DFT results

When Sr<sub>2</sub>TeBr<sub>2</sub> [R-3m] (uniaxial [0001] strain of +0.75%) is calculated with rVV10, the volume is 37.1 Å3/atom.